{"formula": "Fe2WCSn", "sg": "P4/mmm, #123", "xc": "mBEEF", "net spin moment [μ_B/atom]": 0.77}